Calculated properties

We ran HSE on the CeHf3O8(102) surface [P-1] (CeHfO6 termination above 2 Hf, from the bulk band edges) and found that its conduction band minimum below the vacuum level is 2.89 eV.
We ran r²SCAN on the tetragonal SrSnO3(001) surface (SrO termination above SnO2, from the bulk band edges) and found that its conduction band minimum below the vacuum level is 1.89 eV.